At the r²SCAN+rVV10//rev-vdW-DF2 level, removal of the CH$_{2}$C(CH)CH$_{2}$ ligand from adsorbed Ru(CH$_{2}$C(CH)CH$_{2}$) on Ru(0001) to form Ru* + CH$_{2}$C(CH)CH$_{2}$* (remark: the same calculation in rev-vdW-DF2 missed its lab check) shows a forward activation barrier from the adsorbed reactant of 0.79 eV.

At the rev-vdW-DF2 level, the reaction Rh(acac)(CO)2* → Rh(CH3C(O)CHC(CH2)O)(CO)2* + H* on Rh(111) precovered with 5.1 O per nm² (1.57 nm² cell, acac: acetylacetonate) (remark: this method missed its lab check on clean surfaces' barriers) shows a forward activation barrier from the adsorbed reactant of 0.44 eV, an apparent activation energy relative to the gas-phase reactant of -2.11 eV and a change in apparent activation energy relative to the clean surface, both measured from the gas phase of 0.81 eV.

At the RPBE//rev-vdW-DF2 level, Ti(C$_{2}$H$_{5}$)F$_{3}$* → Ti(C$_{2}$H$_{4}$)F$_{3}$* + H* on the Al-terminated Al$_{3}$Ti(110) surface (remark: the barrier may be too low, as DFT didn't follow the whole path) shows a forward activation barrier from the adsorbed reactant of 0.68 eV.

According to r²SCAN+rVV10//rev-vdW-DF2, the dissociation of adsorbed CH$_{2}$CHCH$_{2}$O into adsorbed CHCHCH$_{2}$O and H on Co(0001) (remark: the same calculation in rev-vdW-DF2 missed its lab check) has a forward activation barrier from the adsorbed reactant of 0.84 eV.

At the optB88-vdW//rev-vdW-DF2 level, the reaction Si2H6* → 2 SiH3* on Si-terminated tetragonal MoSi2(112) precovered with 12.1 O per nm² (A = 1.24 nm²) (remark: the same calculation in rev-vdW-DF2 missed its lab check on clean surfaces' barriers; the surface itself rearranges; the layer has a lower arrangement that the search missed; the layer rearranges into a lower form than its reference; may include a further rebuilding of the surface; only an estimate, as no saddle converged) shows a forward activation barrier from the adsorbed reactant of 2.21 eV and a reverse barrier height, E$_{b}$,rev, from products at infinite separation on the surface of 1.67 eV.

At the RPBE//rev-vdW-DF2 level, the reaction CH3C(CH)CH3* → CH3C(C)CH3* + H* on Ir(111) (remark: the top lies below the separated reactants or products) shows a forward activation barrier from the adsorbed reactant of -0.01 eV.

According to rev-vdW-DF2, the loss of one H atom from adsorbed CH$_{3}$C(O)CHCCH$_{2}$ to the Al/Ir-terminated IrAl(110) surface, leaving CH$_{3}$C(O)CHCCH* and H* (remark: this method missed its lab check) has a forward activation barrier from the adsorbed reactant of 0.52 eV and an apparent activation energy relative to the gas-phase reactant of -2.24 eV.

According to RPBE//rev-vdW-DF2, the reaction Al(N(CH3)2)(C2H5)2* → Al(C2H5)2* + N(CH3)2* on Al-terminated Al3Ta(110) has a forward activation barrier from the adsorbed reactant of 0.70 eV and an apparent activation energy relative to the gas-phase reactant of 0.15 eV.

According to rev-vdW-DF2, the reaction cyclo[CH2CH2CH2CH2CH]* → cyclo[CH2CH2CH2CHCH]* + H* on Si-terminated C54-TiSi2(111) (remark: this method missed its lab check) has a forward activation barrier from the adsorbed reactant of 1.22 eV.

According to r²SCAN+rVV10//rev-vdW-DF2, the loss of one H atom from adsorbed AlH$_{2}$ to the Al/Rh-terminated RhAl(110) surface, leaving AlH* and H* (remark: the same calculation in rev-vdW-DF2 missed its lab check) has a forward activation barrier from the adsorbed reactant of 0.05 eV.

At the r²SCAN+rVV10//rev-vdW-DF2 level, loss of one H atom from adsorbed CH$_{3}$CHCH$_{2}$ to the surface, forming CH$_{3}$CHCH* and H*, on Al-terminated CuAl$_{2}$(001) (θ phase) (remark: the same calculation in rev-vdW-DF2 missed its lab check) shows a forward activation barrier from the adsorbed reactant of 1.55 eV and an apparent activation energy relative to the gas-phase reactant of 0.24 eV.

According to rev-vdW-DF2, the fragmentation of adsorbed SiH$_{3}$SiH$_{2}$SiH$_{2}$ into SiH$_{2}$SiH$_{2}$ and SiH$_{3}$ adspecies on Si-terminated NiSi$_{2}$(111) (remark: this method missed its lab check) has a forward activation barrier from the adsorbed reactant of 0.83 eV.

According to optB88-vdW//rev-vdW-DF2, the Cl-transfer step from adsorbed AlCl3 to the Mo(111) surface, AlCl3* → AlCl2* + Cl* (remark: the same calculation in rev-vdW-DF2 missed its lab check; it probably has a faster way to split) has a forward activation barrier from the adsorbed reactant of 0.31 eV and an apparent activation energy relative to the gas-phase reactant of -3.52 eV.

According to RPBE//rev-vdW-DF2, Mo(HF)N* dissociation to MoN* + HF* on β-Mo$_{2}$N(001) (Mo/N termination) (remark: the top lies below the separated reactants or products) has a forward activation barrier from the adsorbed reactant of 0.24 eV.

At the rev-vdW-DF2 level, the dissociation of adsorbed HN(CH$_{3}$)$_{2}$ into adsorbed CH$_{3}$NHCH$_{2}$ and H on W(110) (remark: this method missed its lab check) shows a forward activation barrier from the adsorbed reactant of 0.60 eV and an apparent activation energy relative to the gas-phase reactant of -0.81 eV.

According to rev-vdW-DF2, the loss of one H atom from adsorbed CH$_{3}$CHCH$_{2}$ to the Co/Si-terminated CoSi$_{2}$(110) surface, leaving CH$_{3}$CHCH* and H* (remark: this method missed its lab check; the barrier may be too low, as DFT didn't follow the whole path) has a forward activation barrier from the adsorbed reactant of 1.00 eV and an apparent activation energy relative to the gas-phase reactant of -0.36 eV.

According to r²SCAN+rVV10//rev-vdW-DF2, the fragmentation of adsorbed SiI$_{3}$CH$_{3}$ into CH$_{3}$ and SiI$_{3}$ adspecies on Si-terminated Mo$_{3}$Si(110) (remark: the same calculation in rev-vdW-DF2 missed its lab check) has a forward activation barrier from the adsorbed reactant of 1.85 eV and an apparent activation energy relative to the gas-phase reactant of -0.24 eV.

According to optB88-vdW//rev-vdW-DF2, the formation of Al(CH$_{3}$CH(CH$_{2}$)CH$_{3}$)* and (Cp)* from Al(CH$_{3}$CH(CH$_{2}$)CH$_{3}$)(Cp)* on NiAl(110) with a terminating layer of Al and Ni atoms (remark: the same calculation in rev-vdW-DF2 missed its lab check; the saddle is mainly another motion than the bond's breaking) has a forward activation barrier from the adsorbed reactant of 0.41 eV.

According to RPBE//rev-vdW-DF2, the reaction SiFI* → SiI* + F* on Ni/Si-terminated NiSi(111) (remark: the surface itself rearranges; an adsorbate has partly split) has a forward activation barrier from the adsorbed reactant of 0.76 eV.

At the r²SCAN+rVV10//rev-vdW-DF2 level, the reaction Ti(N(CH3)2)2(NH)* → Ti(N(CH3)2)2* + NH* on N/Ti-terminated TiN(100) (remark: the same calculation in rev-vdW-DF2 missed its lab check) shows a forward activation barrier from the adsorbed reactant of 2.58 eV.

At the r²SCAN+rVV10//rev-vdW-DF2 level, dissociation of adsorbed HCHO into HCO* and H* on Si-terminated t-WSi$_{2}$(112) (tetragonal) (remark: the same calculation in rev-vdW-DF2 missed its lab check) shows a forward activation barrier from the adsorbed reactant of 1.21 eV and an apparent activation energy relative to the gas-phase reactant of -0.89 eV.

At the rev-vdW-DF2 level, the reaction cyclo[CH(SiI)CHCHCHCH]* → (Cp)* + SiI* on Sc/Si-terminated ScSi(010) (axes c < a < b) (remark: this method missed its lab check; the path may rise further; a lower path, on which other bonds change too, may exist; the barrier may be far too high, as the path may not begin at the reactant's lowest pose; only an estimate, as no saddle converged) shows a forward activation barrier from the adsorbed reactant of 0.79 eV.

According to rev-vdW-DF2, the fragmentation of adsorbed CH$_{3}$NC(CH$_{3}$)NCH into CH$_{3}$NC(CH$_{3}$)N and CH adspecies on Al-terminated RuAl(100) (remark: this method missed its lab check) has a forward activation barrier from the adsorbed reactant of 1.03 eV.

According to optB88-vdW//rev-vdW-DF2, the reaction SiI2CH2CHCH2* → SiICH2CHCH2* + I* on Ni-terminated δ-Ni2Si(100) (axes b < a < c) (remark: the same calculation in rev-vdW-DF2 missed its lab check) has a forward activation barrier from the adsorbed reactant of 0.02 eV.